Ca3 Cu4 Zn4 in I-43m, no. 217 | linear response in r2SCAN | r2SCAN e-ph coupling parameter λ (incl. SOC correction, if any): 0.24
Cu1 Ni2 Sc2 in Immm, no. 71 | linear response in r2SCAN | r2SCAN e-ph coupling parameter λ (incl. SOC correction, if any): 0.30